1. SiH4/Mo(111): detailed balance with unit sticking on r²SCAN+rVV10//rev-vdW-DF2 (remark: the same calculation in rev-vdW-DF2 missed its lab check on binding energies; some starts fell apart, so it may be short-lived) log10 of the desorption rate constant in s⁻¹ (200 °C) -1.9, log10 of the desorption rate constant in s⁻¹ (300 °C) 1.0, log10 of the desorption rate constant in s⁻¹ (400 °C) 3.0